Simulation summary

| crystal | case | theory | 2S+1 (ground state) |
|---|---|---|---|
| gaseous RhF5⁺ | cation of: rhodium pentafluoride | ωB97M-V//ωB97X-D3(BJ) | 4 |